{"compound": "Cu₂Au₁₂Zn₅", "space_group": "C2/m, monoclinic", "method": "DFT (r2SCAN)", "volume [Å³/atom]": 17}
{"compound": "LiMgPaS4", "space_group": "Imma", "method": "r²SCAN shifted to the HSE06 gap", "onset of direct absorption at 1 per μm [eV]": 3.09, "calculated onset above band gap [eV]": 0.16, "onset of direct absorption at 10 per μm [eV]": 3.28, "direct absorption at 589 nm [per μm]": 0.00, "efficiency of an ideal solar cell 0.5 μm thick by direct absorption [%]": 3.5}
{"compound": "Ra3VO5", "space_group": "I4/mcm", "method": "hybrid DFT (HSE06)", "sizes of the largest moments within atomic spheres (V) [μB]": 0.72}
{"compound": "Mg₂₄Zr₅", "space_group": "I-43m, cubic", "method": "DFT (r2SCAN)", "states at the Fermi level [per eV per atom]": 0.48}
{"compound": "BaMgB₂O₅", "space_group": "C2, monoclinic", "method": "DFT (r2SCAN)", "mean Bader basin volume (Ba) [Å³]": 23.8, "mean Bader basin volume (Mg) [Å³]": 5.4, "mean Bader basin volume (B) [Å³]": 1.7, "mean Bader basin volume (O) [Å³]": 17.1}
{"compound": "RbSm2CuS4", "space_group": "Cmcm", "method": "DFT (r2SCAN)", "elastic constant (C11) [GPa]": 114, "elastic constant (C12) [GPa]": 35.2, "elastic constant (C13) [GPa]": 25.1, "elastic constant (C22) [GPa]": 83.4, "elastic constant (C23) [GPa]": 39.9, "elastic constant (C33) [GPa]": 102}
{"compound": "LaY₅In₆", "space_group": "Immm, orthorhombic", "method": "DFT (r2SCAN)", "electrons per atom (filled shells, La 5d)": 2.4, "band centre from the Fermi level (filled shells, La 5d) [eV]": -1.98, "electrons per atom (filled shells, La 4f)": 0.1, "band centre from the Fermi level (filled shells, La 4f) [eV]": -1.14, "electrons per atom (filled shells, Y 4d)": 2.1, "band centre from the Fermi level (filled shells, Y 4d) [eV]": -2.00}
{"compound": "Ta₂Pd₃S₈", "space_group": "Pbam, orthorhombic", "method": "DFT (r2SCAN)", "mean Bader basin volume (Pd) [Å³]": 16.5, "mean Bader basin volume (Ta) [Å³]": 11.7, "mean Bader basin volume (S) [Å³]": 24.7}
{"compound": "Cs₂WOF₅", "space_group": "I4mm, tetragonal", "method": "r²SCAN+U shifted to the HSE06 gap", "onset of direct absorption at 1 per μm [eV]": 6.21, "calculated onset above band gap [eV]": 3.06, "onset of direct absorption at 10 per μm [eV]": 6.24, "direct absorption at 589 nm [per μm]": 0.00, "efficiency of an ideal solar cell 0.5 μm thick by direct absorption [%]": 0.1}
{"compound": "AgSeF₅", "space_group": "Cc, monoclinic", "method": "DFT (r2SCAN)", "field gradient Vzz (Ag) [×10²¹ V/m²]": 6.48, "field gradient's asymmetry (Ag)": 0.34, "field gradient Vzz (Se) [×10²¹ V/m²]": -22.0, "field gradient's asymmetry (Se)": 0.04}
{"compound": "Mn₃C", "space_group": "Cmcm, orthorhombic", "method": "DFT (r2SCAN)", "remark": "metallic, and in good metals electrons carry most of the heat", "bulk over shear modulus": 1.43, "longitudinal sound speed [km/s]": 5.54, "transverse sound speed [km/s]": 3.34, "mean sound speed [km/s]": 3.69, "Debye temperature [K]": 500, "minimum lattice thermal conductivity [W/(m K)]": 1.4}
{"compound": "BaAg₄Sb₃", "space_group": "P4/mmm, tetragonal", "method": "r²SCAN+rVV10", "formation energy [eV/atom]": -0.3}